Q: What does SCAN give for La2FeRhO6 (space group R-3)?
A: The net magnetization is 0.50 μ_B/atom.

Q: What does DFT-r2SCAN give for Pt₅NiGe₃ (space group Amm2) (at 6 GPa)?
A: The mean atomic volume is 14.5 A^3/atom.

Q: What does DFT-HSE06 give for Pb₂ZnSTe₂ (space group I4/mmm)?
A: The calculated lowest direct bandgap is 1.603 eV.

Task: estimate the DFT-r2SCAN result for YSc₃In₂N₆ (space group Amm2) (-3.6% biaxial strain in the (001) plane, other dimensions held).
Answer: nearest-neighbor distance averaged over all atoms 2.224 Å, minimum distance from In to its nearest neighbors 2.239 Å and first-shell In bond distance (max.) 2.453 Å

Task: estimate the DFT (LDA) result for C14H12CoN2O10 (space group P-1) (at 4 GPa).
Answer: calculated band gap Eg 0.00 eV

Q: What does DFT-HSE06 give for FeCoF₆ (space group R3̄) (remark: doubtful: it includes the strain energy of another functional's geometry)?
A: The formation energy per atom is -2.48 eV atom⁻¹.

Task: estimate the DFT-r2SCAN result for Ag₄Al₃GaTe₈ (space group Cm) (-4.5% uniaxial strain along [001]).
Answer: calculated band gap Eg 0.00 eV

Task: estimate the SevenNet-0 (machine-learned potential) result for LiTiPb₂O₆ (space group I4/m).
Answer: formation energy per atom -1.58 eV atom⁻¹